According to DFT-PBEsol, ilmenite lithium niobate(11-20) (10.4 Å thin film) has a CBM depth below vacuum of 3.39 eV. In experiments on LiNbO3 (R3c), the electron affinity is 1.5 eV. At the DFT (r2SCAN) level, Sb substituting for Se in rock-salt MgSe in Fm-3m (1 in 16) shows a length of lattice vector a of 5.500 Å, an average nearest-neighbor distance at the 6-coordinate dopant site of 2.835 Å and a ΔV_atom/V_atom of 2.007 %. According to PET-OMat-S (machine-learned potential), Ga3AlAs4(11-20) in P3m1, #156 (8.0 Å thin film) has a surface energy γ of 0.52 J/m2. According to DFT-PBE, ScCuOS in Pmm2 has a theoretical energy gap between occupied and unoccupied states of 0.198 eV and a theoretical largest spacing between adjacent energy levels near the Fermi level of 0.215 eV. At the PBE+D3(BJ) level, a sheet of 2H-tantalum disulfide (5L) shows a mean nearest-neighbour (NN) spacing of 2.468 Å, a geometric thickness (center to center of the outermost atoms) of 27.18 Å and an average layer spacing d_avg of 6.011 Å. At the DFT-PBEsol level, a (11-20) film of LaGa2 (about 8 Å thick) shows a length of lattice vector a of 4.368 Å, a lattice parameter b of 7.440 Å, a mean nearest-neighbour (NN) spacing of 2.741 Å and a geometric thickness (center to center of the outermost atoms) of 6.478 Å. At the PBE+D3(BJ) level, the neutral Se self-interstitial in Ga4Se3S in Imm2, #44 (32 atoms/cell) (remark: doubtful: the cells may differ in a second way, such as a distortion that only some of them made, so their differences needn't come from the stated change) shows a maximum atomic displacement in the host lattice of 1.243 Å. At the revPBE level, the (11-20) surface of Ta2AsP in P-6m2 (10.0 Å film) (remark: doubtful: it includes the strain energy of another functional's geometry) shows a surface energy γ of 2.24 J/m2.